Simulation summary

compound & space group & case & functional & remark & result \\
\hline
a-Si$_{3}$N$_{4}$ with NH$_{2}$ and NH surface densities of 4.3 and 4.3 nm⁻² & - & band of the bend of NH bonded to two Si (the 3rd highest in wavenumber of 3 such; one mode per cell), cell area 1.2 nm² & rev-vdW-DF2 & such values missed their lab check in r2SCAN+rVV10; one small patch, and a learned potential made the glass & harmonic wavenumber 960 cm⁻¹ \\
the gas-phase dissociation PI⁺ → P⁺ + I & - & - & ωB97M-V//ωB97X-D3(BJ) & not checked against measurements & dissociation energy D_0 3.81 eV \\
am-Ga$_{2}$O$_{3}$ & - & Ga atom (with a share of the trapped electrons; neighbours O at 1.84, 1.90 and 1.96 Å; nearest metal Ga at 2.46 Å; 4.71 Å from the defect) at an O vacancy holding one H (charge -1; as H on metal; the missing O was bonded to 3 Ga; nearest metals Ga at 1.7 Å, Ga at 1.8 Å, Ga at 2.5 Å, Ga at 3.0 Å and Ga at 3.7 Å) & LAK on r2SCAN geometries & such values missed their lab check; a learned potential made the glass; metals trap two of the electrons, and in HSE06 such forms are almost never as stable as charge +1 & C_Q (e²qQ/h) of ⁷¹Ga 29.0 MHz; EFG asymmetry parameter η 0.68 \\
amorphous HfO$_{2}$ with 6.7 OH per 100 Å² of surface & - & reaction O-H* + HfCp2Me2 → O-Hf(C5H5)2Me* + CH4 (HfCp2Me2 = bis(cyclopentadienyl)dimethylhafnium) at a full inhibitor layer of acetylacetone (enol) (bound by Hacac + OH* → C5H7O2* + H2O; 3.3 per nm²), 1.19 nm² supercell & optB88-vdW//r2SCAN+rVV10 & not checked against measurements; a surface atom is drawn up, over an unknown barrier; an unconfirmed saddle; one patch of a glass that a learned potential made & TS energy relative to separated reactants 1.30 eV; ΔE‡ (from the adsorbed state) 2.14 eV; change in transition-state energy due to the inhibitor (inhibited − uninhibited, most favorable site on each) 1.76 eV \\
Pca2₁ Hf$_{0.5}$Zr$_{0.5}$O$_{2}$ & - & film orientation (111), biaxial strain -1%, alloy model: one Hf$_{16}$Zr$_{16}$O$_{64}$ SQS, domain state: single, tensor axes: 1 = long axis, 3 = P direction from the fluorite reference & r2SCAN+rVV10 & not checked against measurements & stress-form piezoelectric constant (e33) -1.68 C m⁻²; stress-form piezoelectric constant (e31) -1.38 C m⁻²; stress-form piezoelectric constant (e32) -1.67 C m⁻²; stress-form piezoelectric constant (e15) -0.19 C m⁻²; stress-form piezoelectric constant (e24) 0.70 C m⁻² \\
Ni3Si & Pm-3m & Ni-Si divacancy & RPBE + transition-state theory with r2SCAN vibrations & the same calculation in r2SCAN missed its lab check on diffusion in compounds; uses lower magnetic states in which it wasn't relaxed & log₁₀ of the defect's own diffusivity (cm²/s, not multiplied by defect concentration) at 300 °C -9.7 \\
reaction N2H4* + CH3O* → CH3OH* + NH2NH* on N-terminated ε-TaN(10-11) & - & - & harmonic transition-state theory on r2SCAN+rVV10//rev-vdW-DF2 & the same calculation in rev-vdW-DF2 missed its lab check on barriers & log10 of the forward reaction rate per site in s⁻¹ at unit coverages and 200 °C 1.8; log10 of the forward reaction rate per site in s⁻¹ at unit coverages and 300 °C 3.8; log10 of the forward reaction rate per site in s⁻¹ at unit coverages and 400 °C 5.1; lg(k$_{rev}$/s⁻¹) at 300 °C, site-normalised, unit coverages 6.2 \\
gas-phase dissociative electron attachment e⁻ + Si(NMe2)3(OH) → Si(NMe2)3⁻ + OH & - & - & B2GP-PLYP-D3(BJ)//ωB97X-D3(BJ) & not checked against measurements & reaction threshold energy from thermochemistry at 0 K 4.75 eV \\
Co1 Si2 & #225 & vacancy-mediated migration of silver, substitutional on the Si site, paired with V_Si & RPBE on r2SCAN geometries & not checked against measurements; a structure wasn't relaxed in its final electronic state; an upper bound; activation energies built on it missed their lab check & migration energy for three-dimensional diffusion 1.49 eV; energy of the highest solute–vacancy exchange transition state above the lowest-energy solute–vacancy pair 1.10 eV \\
polar orthorhombic (Pca21) HfO2 with Sr on 3.12% of the cation sites and compensating vacancies on 1.56% of the O sites & - & clamped to the polar phase's (001) plane at -1% biaxial strain, in its own lowest orientation, one quasi-random Hf31SrO63 cell & DFT-LDA & not checked against measurements & calculated band gap (counting any defect levels) 3.7 eV \\
vacuum-separated ZrO$_{2}$ (111) slab containing 3 cation planes and constructed from the non-centrosymmetric orthorhombic structure (space group Pca2_1) & - & P$_{s}$ along c, 1×2 surface mesh, O²⁻ added to and removed from the positive and negative faces respectively, 1 each per 92 Å² cell & r2SCAN+rVV10 & not checked against measurements & ratio of mid-film to bulk polar displacement along the bulk polar direction 93 %; magnitude of the in-plane cation–anion polar displacement at the film center 0.216 Å; polar displacement of cations relative to anions at the film center, toward the positive surface 0.159 Å \\
wurtzite-structure Al$_{0.75}$Sc$_{0.25}$N with 12.5% cation-site occupancy by titanium and 4.17% charge-compensating metal-site vacancies & - & no applied stress, one SQS realization with cell contents Al$_{28}$Sc$_{12}$Ti$_{6}$N$_{48}$ & DFT (PBEsol) & the same calculation in r2SCAN+rVV10 missed its lab check; functionals disagree widely & kt2 (electromechanical coupling) 42.6 % \\
wurtzite AlN containing 8.33 at.% indium relative to total cations & - & uniform switching path through layered-hexagonal, (0001) film, ε$_{biax}$ = +2%, one quasirandom Al$_{44}$In$_{4}$N$_{48}$ cell & r2SCAN+rVV10 & this method missed its lab check; real films switch at far lower fields & ideal coercive field from the steepest point of the switching energy profile, forward 31.4 MV/cm; intrinsic switching field from the maximum slope of the energy path, backward 31.3 MV/cm \\
the reaction SiH3OC(CH3)(CHC(CH3)(O))* → SiH2OC(CH3)(CHC(CH3)(O))* + H* on Ir(211) & - & - & optB88-vdW//rev-vdW-DF2 & the same calculation in rev-vdW-DF2 missed its lab check; a lower, chelated state may have been missed; it probably has a faster way to split; the saddle is mainly another motion than the bond's breaking & barrier height from the adsorbed reactant to the transition state 0.24 eV \\
pristine Ru(0001) after an uptake of 7.9 Cl atoms nm⁻² & - & recoil ejection of Cl from the surface, momentum imparted along the outward normal to the topmost atom, Cl, held to the surface by 3 Cl-Ru bonds, 0.76 nm² surface cell at 0 K & r2SCAN+rVV10 on r2SCAN geometries & the same calculation in r2SCAN missed its lab check on differences between elements' cohesive energies & unrelaxed removal energy of neutral Cl (all atoms fixed) 3.45 eV \\
α-cristobalite SiO$_{2}$(101) surface with 4.9 single silanol groups per nm² & - & N atom (in C12H16HfN; bonded to 2 H and Hf; accepting 2 H bonds from O) of the adsorbed product of the step O-Hf(MeCp)2(OMe)* + NH3 → O-Hf(MeCp)2(NH2)* + MeOH (earlier: Hf(MeCp)2Me(OMe) binds at O-H and loses Me as CH4), at a coverage of 0.61/nm² & r2SCAN+rVV10 & the product may have lower forms & length of the N–H bond 1.01 Å; length of the N–Hf bond 2.11 Å; shortest d(H···A) of the accepted O–H···A hydrogen bonds 1.95 Å; height above the topmost non-hydrogen atom of the adsorbate-free surface 1.8 Å \\
threefold-coordinated Ga atom with one dangling bond and three N neighbours, near the interface between SiO$_{2}$ and the polar faces of Al$_{0.25}$Ga$_{0.75}$N & - & depth 0.6 Å in Al$_{0.25}$Ga$_{0.75}$N from interface 1 between metal-polar (0001) Al$_{0.25}$Ga$_{0.75}$N and SiO$_{2}$ & HSE06 hybrid DFT & one site in one model; this method missed its lab check & Fermi-contact term A$_{iso}$ for Ga-69, atom of highest spin density, q = 0 3425.0 MHz \\
the gas-phase dissociation WF5(NCO)⁺ → WF4(NCO) + F⁺ & - & - & ωB97M-V//ωB97X-D3(BJ) & not checked against measurements & dissociation energy D_0 10.86 eV \\
one Cu atom on free-standing monolayer 1H-WSe2 with a vacancy of one W and all its six Se neighbours & - & where it lands & r2SCAN+rVV10 & - & q$_{Bader}$(Cu) -0.10 e; atomic moment of copper by Hirshfeld analysis 0.12 μ_B; net spin moment 1 μ_B; shortest copper–tungsten distance 2.65 Å \\
6-atom Pt cluster on single-layer hexagonal BN & - & unreacted adsorbed state & r2SCAN+rVV10 & this method missed its lab check; the program warned about an electronic state; the flat form isn't level & energy of the heaped or upright form less the flat-lying form -1.60 eV \\
Be-doped rock-salt MgO (4 Be replacing Mg in 16 formula units) & - & 1 SQS cell, sp. gr. P1, (001) epi film fully strained on TiN & DFT (PBEsol) & not checked against measurements & strain energy E$_{strain}$ relative to the zero-stress cell 1.3 meV per formula unit; average biaxial stress (+ tensile, − compressive) 1.6 GPa; biaxial strain (positive = tensile) 0.69 % \\
[VO(OH)$_{3}$](aq) + C$_{2}$H$_{4}$O$_{2}$ ⇌ [VO(C$_{2}$H$_{3}$O$_{2}$)(OH)$_{2}$(H$_{2}$O)](aq) & - & ligand, in any protonation state: acetate & DLPNO-CCSD(T)/CBS//B3LYP-D4 plus ωB97M-V/SMD solvation with no outer waters & not checked against measurements, and ωB97M-V/SMD's mean absolute error on binding constants is 8.1 log units; a large T1 diagnostic & log K$_{eq}$ at 25 °C -1.3 \\
interstitial O in amorphous In-Ga-Zn oxide (In:Ga:Zn = 2:1:1) & - & at a site where it rests at charge 0 as a peroxide ion, with O bonded to In at 2.25 Å, In at 2.38 Å, In at 2.43 Å, and O bonded to In at 2.27 Å, Ga at 2.34 Å, In at 2.47 Å & HISS & a learned potential made the glass; not checked against measurements, and a related check on crystals missed; a single hole may be bound too weakly; one site in one model; includes a lasting rearrangement of the glass & (0/1-) acceptor level below the conduction band 1.03 eV; (1-/2-) double acceptor level below the conduction band 1.49 eV; (0/1-) acceptor level above the valence band 2.22 eV; (1-/2-) double acceptor level above the valence band 1.76 eV \\
gaseous Co(C2Me2)(CO)(NO) & - & name: (2-butyne)(carbonyl)(nitrosyl)cobalt & ωB97X-D3(BJ) & - & shortest centre–ligand Co–C bond distance 1.818 Å; center-to-ligand d$_{max}$(Co–C) 1.955 Å; d(Co–N) 1.685 Å; C-Co-C2Me2 angle 112 degrees; bond angle ∠(C–Co–N) 115 °; C2Me2-Co-N angle 132 degrees \\